{"formula": "C10H2I2O2S2", "sg": "No. 14", "case": "at a pressure of 4.5 GPa", "xc": "r2SCAN+D3(BJ)", "mh* (harmonic average over directions) [mₑ]": 1.514}
{"formula": "Al4ZrTiO10", "sg": "Amm2", "xc": "PBEsol", "mh* (harmonic average over directions) [mₑ]": 1.078}